{"formula": "Mg3ZnO4", "sg": "Pm-3m", "xc": "PBE", "formation energy [eV/atom]": -2.34}
{"formula": "TaRuIrCo", "sg": "Pmmm, #47", "xc": "PBE", "formation energy [eV/atom]": -0.38}